First-principles data

the formation of MoO(NH2)(OH)* from MoO2(NH3)* on the Mo/N-terminated (001) surface of β-Mo2N was studied in rev-vdW-DF2, where its d_TS(N-H), breaking bond equals 1.39 Å, its H-O bond length in the transition state (forming bond) equals 1.15 Å, its transition-state imaginary-mode wavenumber with immobile slab atoms, sign dropped equals 1055 cm⁻¹, its Bader charge on the adsorbate in the transition state (net) equals -0.84 e and its ΔE_ZPE‡ for the forward reaction equals -0.15 eV.